Computed values

transition-state theory on HSE06-D3(BJ)//r2SCAN+rVV10 gives the reaction N-H* + SiMe3Cl → N-SiMe3* + HCl (SiMe3Cl = chlorotrimethylsilane) on a-Si3N4 slab terminated by NH2 (4.3 nm⁻²) and NH (4.3 nm⁻²) (at a gas pressure of 10 Pa, in a 1.16 nm² simulation cell) (remark: not checked against measurements; its edge-sharing tetrahedra may be unusually reactive; one patch of a glass that a learned potential made; the adsorbed by-product has given its proton to another atom; the slab has a lower form) a Arrhenius activation energy of desorption of the gaseous product (250 °C) of 0.67 eV and a log10 of the rate constant of desorption of the gaseous product in s⁻¹ (250 °C) of 9.6.
transition-state theory on r2SCAN+rVV10 gives the reaction C6H13S* + H2 → HexSH + H* at a full inhibitor layer of hexanethiol (bound by HexSH → C6H13S* + ½ H2; 5.7 per nm²) on bare Ru(0001) surface (at a gas pressure of 10 Pa, in a 1.57 nm² simulation cell) (remark: this method missed its lab check on layers' densities and losses) a Arrhenius activation energy of desorption of the gaseous product (250 °C) of 1.28 eV, a log10 of the prefactor of desorption of the gaseous product in s⁻¹ (250 °C) of 19.4 and a log10 of the rate constant of desorption of the gaseous product in s⁻¹ (250 °C) of 7.1.
transition-state theory on r2SCAN+rVV10 gives the reaction Ru(CO)3(tmm·H)* + H2 → Ru(CO)2(tmm·H)(H2)* + CO on hydroxylated monoclinic ZrO2(-111), with 4.5 bridging OH per nm², carrying the product of O-H* + Ru(tmm)(CO)3 → O-Ru(CO)3(tmm·H)* (at a gas pressure of 10 Pa, in a 1.33 nm² simulation cell) (remark: not checked against measurements) a Arrhenius activation energy of desorption of the gaseous product (250 °C) of 0.38 eV, a log10 of the prefactor of desorption of the gaseous product in s⁻¹ (250 °C) of 15.3 and a log10 of the rate constant of desorption of the gaseous product in s⁻¹ (250 °C) of 11.6.
transition-state theory on ωB97M-V//r2SCAN+rVV10 gives the reaction C5H13O3Si* + H2 → C5H14O3Si + H* at a full inhibitor layer of trimethoxy(propyl)silane (bound by Si(nPr)(OMe)3 + H* → SiC5H13O2* + CH4O; 2.5 per nm²) on amorphous HfO2 with 6.7 OH per nm² (1.19 nm² cell, gas at 10 Pa) (remark: r2SCAN+rVV10 missed its lab check on layers' densities and losses; one patch of a glass that a learned potential made; the reference surface relaxed to a lower form; with estimated vibrations) a Arrhenius activation energy of desorption of the gaseous product (250 °C) of 1.04 eV and a log10 of the rate constant of desorption of the gaseous product in s⁻¹ (250 °C) of 11.4.
transition-state theory on HSE06-D3(BJ)//r2SCAN+rVV10 gives the reaction O-H* + Hf(NMe2)4 → O-Hf(NMe2)3* + HNMe2 (Hf(NMe2)4 = tetrakis(dimethylamido)hafnium) at a full inhibitor layer of acetic acid (bound by AcOH + OH* → C2H3O2* + H2O; 0.7 per nm²) on methylated a-SiO2 representing SiOCH, with surface densities of 2.8 nm⁻² for Si-CH3 and 1.4 nm⁻² for OH (at a gas pressure of 10 Pa, in a 1.45 nm² simulation cell) (remark: not checked against measurements; one patch of a glass that a learned potential made; the slab may have a lower form; with estimated vibrations) a Arrhenius activation energy of desorption of the gaseous product (250 °C) of 0.52 eV and a log10 of the rate constant of desorption of the gaseous product in s⁻¹ (250 °C) of 12.7.
transition-state theory on rev-vdW-DF2//r2SCAN+rVV10 gives the reaction O-H* + Ru(EtCp)(dmpd) → O-Ru(EtCp)* + Hdmpd (Ru(EtCp)(dmpd) = (2,4-dimethylpentadienyl)(ethylcyclopentadienyl)ruthenium) on a-Ta2O5 slab with 4.7 surface OH per nm² (at a gas pressure of 10 Pa, in a 1.27 nm² simulation cell) (remark: not checked against measurements; one patch of a glass that a learned potential made; the slab has a lower form; with estimated vibrations) a Arrhenius activation energy of desorption of the gaseous product (250 °C) of 1.73 eV and a log10 of the rate constant of desorption of the gaseous product in s⁻¹ (250 °C) of 2.9.
transition-state theory on ωB97M-V//r2SCAN+rVV10 gives the reaction O-H* + Hf(MeCp)2Me2 → O-Hf(MeCp)2Me* + CH4 (Hf(MeCp)2Me2 = dimethylbis(methylcyclopentadienyl)hafnium) on amorphous TiO2 with 4.1 OH per nm² (1.46 nm² cell, gas at 10 Pa) (remark: not checked against measurements; one patch of a glass that a learned potential made) a Arrhenius activation energy of desorption of the gaseous product (250 °C) of 0.20 eV and a log10 of the rate constant of desorption of the gaseous product in s⁻¹ (250 °C) of 11.0.
transition-state theory on rev-vdW-DF2//r2SCAN+rVV10 gives the reaction C4H7O* + H2 → butanal + H* at a full inhibitor layer of butanal (bound by butanal → C4H7O* + ½ H2; 4.0 per nm²) on bare W(110) surface (at a gas pressure of 10 Pa, in a 1.48 nm² simulation cell) (remark: r2SCAN+rVV10 missed its lab check on layers' densities and losses) a Arrhenius activation energy of desorption of the gaseous product (250 °C) of 2.13 eV and a log10 of the rate constant of desorption of the gaseous product in s⁻¹ (250 °C) of -1.6.
transition-state theory on r2SCAN+rVV10 predicts that the reaction C6H5S* + H2 → PhSH + H* at a full inhibitor layer of benzenethiol (bound by PhSH + OH* → C6H5S* + H2O; 2.7 per nm²) on amorphous Al2O3 with 7.2 OH per nm² (1.11 nm² cell, gas at 10 Pa) (remark: this method missed its lab check on layers' densities and losses; one patch of a glass that a learned potential made; the reference surface relaxed to a lower form; the slab has a lower form) has a Arrhenius activation energy of desorption of the gaseous product (250 °C) of 0.86 eV, a log10 of the prefactor of desorption of the gaseous product in s⁻¹ (250 °C) of 17.9 and a log10 of the rate constant of desorption of the gaseous product in s⁻¹ (250 °C) of 9.6.
transition-state theory on optB88-vdW//r2SCAN+rVV10 gives the reaction [C2H3O2]* + Ru(C6H6)(chd) → [C2H3O2]Ru(C6H6)* + chd (Ru(C6H6)(chd) = (benzene)(1,3-cyclohexadiene)ruthenium) at a full inhibitor layer of acetic acid (bound by AcOH → C2H3O2* + ½ H2; 5.6 per nm²) on clean TiN(100) (at a gas pressure of 10 Pa, in a 1.78 nm² simulation cell) (remark: not checked against measurements; a spectator ligand has slipped on or left its metal; with estimated vibrations) a Arrhenius activation energy of desorption of the gaseous product (250 °C) of 0.57 eV and a log10 of the rate constant of desorption of the gaseous product in s⁻¹ (250 °C) of 10.3.
transition-state theory on optB88-vdW//r2SCAN+rVV10 gives the reaction O-H* + Hf(OiPr)4 → O-Hf(OiPr)3* + iPrOH (Hf(OiPr)4 = tetraisopropoxohafnium) on w-CoO(0001) with a bridging OH density of 5.7 × 10¹⁴ cm⁻² (Co native oxide model) (at a gas pressure of 10 Pa, in a 1.40 nm² simulation cell) (remark: not checked against measurements; this method nearly closes the oxide's gap) a Arrhenius activation energy of desorption of the gaseous product (250 °C) of 0.60 eV and a log10 of the rate constant of desorption of the gaseous product in s⁻¹ (250 °C) of 11.4.
transition-state theory on rev-vdW-DF2//r2SCAN+rVV10 predicts that the reaction C2H5O* + H2O → EtOH + OH* at a full inhibitor layer of ethanol (bound by EtOH → C2H5O* + ½ H2; 5.9 per nm²) on bare Mo(110) surface (at a gas pressure of 10 Pa, in a 1.54 nm² simulation cell) (remark: r2SCAN+rVV10 missed its lab check on layers' densities and losses; the reference surface relaxed to a lower form) has a Arrhenius activation energy of desorption of the gaseous product (250 °C) of 0.70 eV and a log10 of the rate constant of desorption of the gaseous product in s⁻¹ (250 °C) of 11.1.
transition-state theory on rev-vdW-DF2//r2SCAN+rVV10 predicts that the reaction O-H* + RuCpEt(CO)2 → O-Ru(C5H5)(CO)2* + C2H6 (RuCpEt(CO)2 = dicarbonyl(cyclopentadienyl)(ethyl)ruthenium) on W native oxide, modeled as a-WO3 with 4.1 OH/nm² (at a gas pressure of 10 Pa, in a 1.46 nm² simulation cell) (remark: not checked against measurements; one patch of a glass that a learned potential made) has a Arrhenius activation energy of desorption of the gaseous product (250 °C) of 0.16 eV and a log10 of the rate constant of desorption of the gaseous product in s⁻¹ (250 °C) of 12.3.
transition-state theory on HSE06-D3(BJ)//r2SCAN+rVV10 predicts that the reaction O-H* + Hf(OtBu)4 → O-Hf(OtBu)3* + tBuOH (Hf(OtBu)4 = tetrakis(tert-butoxo)hafnium) on Cu2O(100) with 5.6 bridging OH/nm² (model of native copper oxide) (at a gas pressure of 10 Pa, in a 1.43 nm² simulation cell) (remark: not checked against measurements) has a Arrhenius activation energy of desorption of the gaseous product (250 °C) of 0.62 eV and a log10 of the rate constant of desorption of the gaseous product in s⁻¹ (250 °C) of 12.9.